[ωB97X-D3(BJ)] gaseous NbO2, name: niobium dioxide: zero-point energy = 0.149 eV
[HSE06-D3(BJ)//r2SCAN+rVV10] hydroxylated (101) surface of α-cristobalite SiO2, 4.9 OH nm⁻², all single silanols, reaction Mg-O-H* + HfCl4 → Mg-O-HfCl3* + HCl (next cycle's ligand exchange; following O-H* + MgCp2 → O-Mg(C5H5)* + CpH and then O-Mg(C5H5)* + H2O → O-Mg(OH)* + CpH; the grafted Mg is bonded to two O and one OH of the surface), 1.63 nm² surface cell (remark: not checked against measurements; the reference surface relaxed to a lower form): reaction energy (from the separated reactants to the separated products, at the best site found) = -0.33 eV
[r2SCAN molecular dynamics] bare Si(100), with buckled dimers (p(2×2)), one impact of a neutral 50 eV Ar atom, incident along the normal, aimed at a point 0.1 Å from the middle of the widest gap between the top atoms, on a line that passes 2.00 Å from Si 1.4 Å below the top and 0.10 Å from Si 2.7 Å below the top, slab at 0 K, at the moment of the greatest force on the projectile (remark: one trajectory, not a mean): force on the projectile = 71.1 eV/Å, distance from the projectile to the nearest Si atom = 1.37 Å, kinetic energy of the projectile = 13.54 eV
[r2SCAN-D4//ωB97X-D3(BJ)] gas-phase dissociation Zn(NEt2)2 → Zn(NEt2) + NEt2 (remark: not checked against measurements): bond dissociation energy at 0 K = 2.93 eV